Computed values

A neutral oxygen monovacancy (site 1 of 3) in BeV2O6 (C2) (36-atom host supercell) was studied in r2SCAN meta-GGA, where its net μ_spin per cell equals 2 Bohr magnetons.
Ba4Zn2Bi3Sb (Cm) was studied in PET-OMat-S (machine-learned potential), where its cell volume per atom equals 39.0 A^3/atom.
Within optB88-vdW, a neutral zinc monovacancy (8-fold site) in SrMg6Zn4 (P-6m2) (33-atom supercell, elemental reference states) (remark: doubtful: it includes the strain energy of another functional's geometry) is found to have a defect formation energy of 1.10 eV.
Tin on the cobalt site in Heusler MnCo2Ge (1/16 substitution) was studied in r2SCAN meta-GGA, where its lattice constant a equals 5.795 Å, its average nearest-neighbor distance at the 8-coordinate dopant site equals 2.693 Å and its ΔV_atom/V_atom equals 5.907 %.
Within r2SCAN+D3(BJ), the (11-20) surface of Sr2RhGa (R3m) (6.4 Å film) is found to have a near-Fermi-level density of states (DOS, window half-width ≈ 0.2 eV) of 0.777 states/eV per atom.
Neutral sulfur on the chlorine site in AlSCl (P21/m) (48-atom host supercell) was studied in r2SCAN+D3(BJ), where its net μ_spin per cell equals 1 Bohr magnetons and its highest spin moment of any atom equals 0.555 Bohr magnetons.
Zinc on the cadmium site (site 4 of 6) in Cd6HgS4Se3 (R3m) (1/18 substitution) was studied in MACE-MPA-0 (machine-learned potential), where its ΔE_sub equals -0.24 eV.
A neutral magnesium monovacancy in MgCdTe2 (Pmn21) (32-atom supercell, elemental reference states) was studied in GGA-PBEsol (remark: doubtful), where its defect formation energy equals 3.77 eV.
Within r2SCAN meta-GGA, the ZrAg2In(110) surface (P4mm) (slab thickness = 4.5 Å) is found to have a near-Fermi-level density of states (DOS, window half-width ≈ 0.2 eV) of 0.856 states/eV per atom.
A neutral selenium monovacancy (site 4 of 5) in Hf2ZrSn2Se10 (P-3m1) (45-atom host supercell) was studied in r2SCAN+rVV10 (remark: doubtful: the moment doesn't fit the electron count, so bands are partly filled on this k-mesh), where its net μ_spin per cell equals 1.857 Bohr magnetons and its highest spin moment of any atom equals 0.343 Bohr magnetons.
Within GGA-PBEsol, TiNb2CN2 (I4/mmm) is found to have a wavenumber of the lowest-lying optical phonon at the Brillouin zone centre (negative if imaginary) of 135.5 cm^-1.
Within HSE06 hybrid DFT, gallium on the antimony site in La2YSb2 (P4/mbm) (1/16 substitution) is found to have a near-Fermi-level density of states (DOS, window half-width ≈ 0.4 eV) of 0.648 states/eV per atom.
Within rev-vdW-DF2, lanthanum on the yttrium site in MgYSc2Zn4 (R-3m) (La doping level: 25%) is found to have a near-Fermi-level density of states (DOS, window half-width ≈ 0.4 eV) of 0.658 states/eV per atom.
Within HSE06 hybrid DFT, BaSrCd4 (F-43m) is found to have a calculated E_gap of 0.00 eV.
Within r2SCAN meta-GGA, V7W2Mo2 (C2/m) is found to have a near-Fermi-level density of states (DOS, window half-width ≈ 0.4 eV) of 1.079 states/eV per atom.
Within HSE06 hybrid DFT, a neutral strontium self-interstitial in SrMg2Sn2 (P4/nmm) (30-atom host supercell) is found to have a near-Fermi-level density of states (DOS, window half-width ≈ 0.4 eV) of 0.137 states/eV per atom.
Within r2SCAN+SOC, a neutral titanium monovacancy in TiNb2Ga4 (I4/mmm) (28-atom host supercell) is found to have a near-Fermi-level density of states (DOS, window half-width ≈ 0.4 eV) of 0.430 states/eV per atom.
Within r2SCAN meta-GGA, a neutral Ca vacancy in CaZnO2 (Pnma) (32-atom cell, from the pure elements) is found to have a defect formation energy of 8.63 eV.
Phosphorus on the silicon site (site 1 of 6) in SnGe3Si6 (Imm2) (1/18 substitution) was studied in DFT-LDA, where its calculated E_LUMO − E_HOMO equals 0.000 eV.
Within GGA-PBEsol, palladium on the copper site (site 2 of 5) in Ag4Cu5 (Cm) (1/20 substitution) is found to have a ΔE_sub of -0.41 eV.
Calcium on the magnesium site in B8 MgTe (1/24 substitution) was studied in HSE06 hybrid DFT, where its calculated width of the largest electronic gap close to EF equals 1.568 eV and its calculated E_LUMO − E_HOMO equals 1.568 eV. Measurements on undoped MgTe (phase not stated) find a band gap of 3.49 eV.
Within r2SCAN meta-GGA, Y3Cu2Zn4 (C2/m) is found to have a lattice constant a of 10.43 Å, a b-axis length of 4.317 Å, a cell parameter along the c axis of 8.324 Å, a theoretical density of 6.225 g/cc, an avg. NN distance rNN of 2.672 Å and a β (conventional cell) of 111.1 °.
Within r2SCAN meta-GGA, iron on the nickel site in Mg3NiO4 (Pm-3m) (1/8 substitution) is found to have a highest spin moment of any atom of 3.479 Bohr magnetons.
Within HSE06 hybrid DFT, the B3NPAs(010) surface (Cm) (slab thickness = 4.4 Å) (remark: doubtful: it includes the strain energy of another functional's geometry) is found to have an E_surf of 0.88 J/m².